First-principles data

amorphous Nb67Ti20Pb13 oxide
functional: r2SCAN+rVV10
remark: a learned potential made the glass
harmonic heat capacity at 100 K: 0.190 J g⁻¹ K⁻¹
harmonic heat capacity at 150 K: 0.282 J g⁻¹ K⁻¹
harmonic heat capacity at 200 K: 0.353 J g⁻¹ K⁻¹
harmonic heat capacity at 250 K: 0.406 J g⁻¹ K⁻¹
harmonic heat capacity at 300 K: 0.446 J g⁻¹ K⁻¹
harmonic heat capacity at 400 K: 0.498 J g⁻¹ K⁻¹

amorphous 37Al₂O₃–43.8HfO₂–19.2ZrO₂ (mol%)
functional: r2SCAN+rVV10
remark: a learned potential made the glass
harmonic heat capacity at 500 K: 0.524 J g⁻¹ K⁻¹
harmonic heat capacity at 600 K: 0.547 J g⁻¹ K⁻¹

amorphous Ge₃₆As₁₆Te₃₁Se₁₇
functional: r2SCAN+rVV10
remark: a learned potential made the glass
harmonic heat capacity at 500 K: 0.269 J g⁻¹ K⁻¹
harmonic heat capacity at 600 K: 0.271 J g⁻¹ K⁻¹

amorphous Sb₂₆Ge₂₀S₄₉Se₅
functional: r2SCAN+rVV10
remark: a learned potential made the glass
harmonic heat capacity at 500 K: 0.367 J g⁻¹ K⁻¹
harmonic heat capacity at 600 K: 0.371 J g⁻¹ K⁻¹

amorphous Ga32In24Sn24Zn20 oxide
functional: r2SCAN+rVV10
remark: a learned potential made the glass
harmonic heat capacity at 500 K: 0.487 J g⁻¹ K⁻¹
harmonic heat capacity at 600 K: 0.502 J g⁻¹ K⁻¹

amorphous 84HfO₂–16ZrO₂ (mol%)
functional: r2SCAN+rVV10
remark: a learned potential made the glass
harmonic heat capacity at 100 K: 0.120 J g⁻¹ K⁻¹
harmonic heat capacity at 150 K: 0.180 J g⁻¹ K⁻¹
harmonic heat capacity at 200 K: 0.227 J g⁻¹ K⁻¹
harmonic heat capacity at 250 K: 0.263 J g⁻¹ K⁻¹
harmonic heat capacity at 300 K: 0.289 J g⁻¹ K⁻¹
harmonic heat capacity at 400 K: 0.322 J g⁻¹ K⁻¹

amorphous As37Se34Te29
functional: r2SCAN+rVV10
remark: a learned potential made the glass
harmonic heat capacity at 500 K: 0.268 J g⁻¹ K⁻¹
harmonic heat capacity at 600 K: 0.270 J g⁻¹ K⁻¹

amorphous Si₈₅O₉H₆ (density 2.171 g/cm³)
functional: r2SCAN+rVV10
remark: a learned potential made the glass
harmonic heat capacity at 100 K: 0.305 J g⁻¹ K⁻¹
harmonic heat capacity at 150 K: 0.475 J g⁻¹ K⁻¹
harmonic heat capacity at 200 K: 0.602 J g⁻¹ K⁻¹
harmonic heat capacity at 250 K: 0.690 J g⁻¹ K⁻¹
harmonic heat capacity at 300 K: 0.752 J g⁻¹ K⁻¹
harmonic heat capacity at 400 K: 0.829 J g⁻¹ K⁻¹

amorphous Si26Te74
functional: r2SCAN+rVV10
remark: a learned potential made the glass
harmonic heat capacity at 500 K: 0.239 J g⁻¹ K⁻¹
harmonic heat capacity at 600 K: 0.241 J g⁻¹ K⁻¹

amorphous Zr₇₈Nb₂₂
functional: r2SCAN
remark: a learned potential made the glass
harmonic heat capacity at 500 K: 0.269 J g⁻¹ K⁻¹
harmonic heat capacity at 600 K: 0.270 J g⁻¹ K⁻¹

amorphous Ge₄₀As₂₆Se₃₄
functional: r2SCAN+rVV10
remark: a learned potential made the glass
harmonic heat capacity at 500 K: 0.324 J g⁻¹ K⁻¹
harmonic heat capacity at 600 K: 0.326 J g⁻¹ K⁻¹

amorphous 81TiO₂–19La₂O₃ (mol%)
functional: r2SCAN+rVV10
remark: a learned potential made the glass
harmonic heat capacity at 500 K: 0.594 J g⁻¹ K⁻¹
harmonic heat capacity at 600 K: 0.614 J g⁻¹ K⁻¹